We ran scalar-relativistic PBE0 on a neutral Nb atom interacting with a neutral Cs atom in vacuum (lowest state found, E(AB) − E(A) − E(B)) (remark: not checked against measurements) and found that its two-body interaction energy at 1.4 Å separation is 59.36 eV, its two-body interaction energy at 1.5 Å separation is 39.99 eV, its two-body interaction energy at 1.6 Å separation is 26.90 eV, its two-body interaction energy at 1.8 Å separation is 11.91 eV, its two-body interaction energy at 2 Å separation is 4.966 eV and its two-body interaction energy at 2.2 Å separation is 1.915 eV.

We ran HSE06 ΔSCF on r2SCAN+rVV10 geometries on a Cl atom (bonded to Ta; Cl-Ta 2.33 Å; one of 4 alike) of intact adsorbed TaCl5 on non-crystalline SiO₂ carrying 4.1 OH per nm² of surface (adsorbed at an areal density of 0.69/nm²) (remark: not checked against measurements; one small patch, and a learned potential made the glass; the surface is metastable, as it has a lower form) and found that its Cl 2p3/2 BE relative to that of Cl bound to Ta in TaCl₅ vapor (2.27 Å from the adjacent heavy atom) is -1.73 eV.

When the O-site N dopant in amorphous InGaZnO (In/Ga/Zn = 1/2/1) (per-site values, averaged) is calculated with DD-PBE0 (remark: a learned potential made the glass; not checked against measurements, and a related check on crystals missed; a single hole may be bound too weakly), the effective correlation energy U is 0.13 eV.

We ran TASK on an O vacancy near the interface of amorphous HfO2 on amorphous Al2O3 (1.0 Å into the amorphous Al2O3 from interface 2, at a site bonded to 2 Al + 1 Hf) (remark: one site in one model; a metastable level in HSE06; the same calculation in HSE06 missed its lab check) and found that its +1/0 CTL referenced to the VBM of amorphous HfO₂ is 2.68 eV.

We ran transition-state theory on optB88-vdW//r2SCAN+rVV10 on the reaction Ru(cymene)(chd) → Ru(cymene)* + chd* (Ru(cymene)(chd) = (1,3-cyclohexadiene)(p-cymene)ruthenium) at a full inhibitor layer of bis(dimethylamino)dimethylsilane (bound by SiMe2(NMe2)2 → SiC6H17N2* + ½ H2; 1.9 per nm²) on bare Ru(0001) (1.57 nm² cell, gas at 10 Pa) (remark: not checked against measurements; from a constrained structure, not a true saddle; the final products' energy is unknown; the inhibitors move aside, over an unknown barrier; the top may be a constrained point on the way into the layer; with estimated vibrations) and found that its log10 of the net rate per site in s⁻¹ at 150 °C, ignoring competing reactions is -46.3, its log10 of the net rate per site in s⁻¹ at 250 °C, ignoring competing reactions is -38.0 and its log10 of the net rate per site in s⁻¹ at 350 °C, ignoring competing reactions is -32.3.

We ran r2SCAN meta-GGA on Li2AgSn [F-43m] (remark: not checked against measurements) and found that its Fermi surface area (both spin channels included) is 25.1 Å⁻², its ⟨v_F⟩ is 10.8 ×10⁵ m/s and its electronic density of states at the Fermi energy, N(E_F) is 0.259 states/(eV atom).

When the gas-phase dissociative ionization e⁻ + TiF3(NH3) → TiF2(NH3) + F⁺ + 2 e⁻ is calculated with ωB97M-V//ωB97X-D3(BJ) (remark: not checked against measurements), the E_th (thermochemical, 0 K) is 23.54 eV.

When Ca-substituted wurtzite AlN, 12.5% on cation sites, with 4.17% of N sites vacant to compensate (stress-free, Al₄₂Ca₆N₄₆ SQS supercell, one configuration) is calculated with GGA-PBEsol (remark: the same calculation in r2SCAN+rVV10 missed its lab check), the k_t^2 is 10.3 %.

We ran scalar-relativistic CCSD(T) on an isolated pair of neutral C and Tc atoms (lowest electronic state found, relative to the separate atoms) (remark: not checked against measurements) and found that its two-body interaction energy at 0.45 Å separation is 731.2 eV, its two-body interaction energy at 0.5 Å separation is 541.8 eV, its two-body interaction energy at 0.6 Å separation is 310.1 eV, its two-body interaction energy at 0.7 Å separation is 178.8 eV, its two-body interaction energy at 0.8 Å separation is 101.9 eV and its two-body interaction energy at 0.9 Å separation is 55.63 eV.

When gaseous MoCl4(OH) is calculated with PBE0-D3(BJ), the shortest center-to-ligand Mo-Cl distance is 2.211 Å, the maximum Mo-Cl distance between the central atom and its ligands is 2.321 Å, the coordination bond length Mo-O, central atom to ligand is 1.846 Å, the q_IAO of the central Mo is 1.36 e and the central-atom Mo charge from Bader charge analysis is 2.23 e.

We ran RPBE//r2SCAN+rVV10 on the etch reaction PdCl2(s) + 2 CO(g) → PdCl2(CO)2(g) of bulk PdCl2 [Pnnm] (remark: only r2SCAN+rVV10 has a lab check's verdict) and found that its overall reaction energy, normalized per atom removed is -1.16 eV.

We ran scalar-relativistic Hartree-Fock on a neutral Cl atom interacting with a neutral Os atom in vacuum (lowest state found, E(AB) − E(A) − E(B)) (remark: not checked against measurements) and found that its two-body interaction energy at 0.7 Å separation is 579.9 eV, its two-body interaction energy at 0.8 Å separation is 353.3 eV and its two-body interaction energy at 0.9 Å separation is 217.2 eV.

When the elementary step Al(C₂H₅)₃* → Al(C₂H₅)₂* + C₂H₅* over the Al termination of θ-CuAl₂(001) in the presence of 6.2 preadsorbed C₂H₅ species per nm² (slab cell with a surface area of 1.46 nm²) is calculated with harmonic transition-state theory on r2SCAN+rVV10//rev-vdW-DF2 (remark: the same calculation in rev-vdW-DF2 missed its lab check on clean surfaces' barriers; the surface itself rearranges; the layer rearranges into a higher form than its reference, and a lower one may exist; may be too fast, as any rise to the separated fragments isn't counted), the log10(k_f/s⁻¹) at 200 °C is -10.5, the log10(k_f/s⁻¹) at 300 °C is -7.2, the log10(k_f/s⁻¹) at 400 °C is -4.9 and the log10 γ (reaction probability per gas-phase collision with the surface, no blocking by the layer, 300 °C) is -19.4.

When the HF₂⁻-induced splitting of the Ga–O bond in a water-solvated gallium silicate cluster (Ga(OH)₂(H₂O)-OSi(OH)₃) (3 additional explicit water molecules, 1 M etchant, pathway in which the metal first binds the incoming group) is calculated with ωB97M-V/C-PCM//B3LYP-D4 (remark: this method missed its lab check; the change with temperature is unreliable; the metal has fewer neighbors than in many solids, so may react far more easily than its film; the metal may hold too few waters; ωB97M-V's barriers on metals are below measured ones; forms with a further bridge, which can be much lower, were left out), the log10 k (Eyring, per bond, k in s⁻¹, 80 °C, 1 M etchant) is 7.4.

When one Al atom on free-standing monolayer h-BN with a Stone-Wales defect (at the transition state for passing through) is calculated with r2SCAN+rVV10 (remark: the atom heals the defect), the height above the mid-plane of the sheet is -2.36 Å, the Al Bader charge is 0.67 e, the Hirshfeld magnetic moment of Al is 0.25 μ_B, the total magnetisation is 1 μ_B, the r_min(Al–N) is 2.04 Å and the structural deformation energy of the sheet is 0.49 eV.

When Hf₂GaSb₃ [P4̄m2, #115] (cell and coordinates from the r²SCAN meta-GGA) is calculated with r2SCAN with spin–orbit coupling, the areal ballistic conductance for transport normal to the (001) plane is 0.177 ×10¹⁵ S/m², the areal ballistic conductance for transport normal to the (100) plane is 0.449 ×10¹⁵ S/m², the areal ballistic conductance for transport normal to the (110) plane is 0.397 ×10¹⁵ S/m², the areal ballistic conductance for transport normal to the (101) plane is 0.415 ×10¹⁵ S/m² and the areal ballistic conductance for transport normal to the (111) plane is 0.385 ×10¹⁵ S/m².